DFT results

learned potential, on a structure that it relaxed and DFT didn't run on Ru4Ba7O15Br2 in R-3m, (0001) facet, slab: large finished: E_ads(H) from an ML potential on its own relaxed geometry without DFT relaxation = -0.78 eV, ML-potential ΔE_ads(CH3) on the ML-relaxed, not DFT-relaxed, structure = 0.93 eV, MLIP-predicted ΔE_H* − ΔE_CH3* on a structure relaxed with the MLIP only = -1.71 eV
learned potential, on a structure that it relaxed and DFT didn't run on full-Heusler SnTiCo2, (110) facet, slab: large finished: E_ads(H) from an ML potential on its own relaxed geometry without DFT relaxation = -0.90 eV, ML-potential ΔE_ads(CH3) on the ML-relaxed, not DFT-relaxed, structure = 0.08 eV, MLIP-predicted ΔE_H* − ΔE_CH3* on a structure relaxed with the MLIP only = -0.98 eV